compound, symmetry, functional, electronic density of states near the Fermi level (within about 0.2 eV) [states/eV per atom]
CoRhSrSi₂, "I-4m2, No. 119", DFT (r2SCAN), 0.316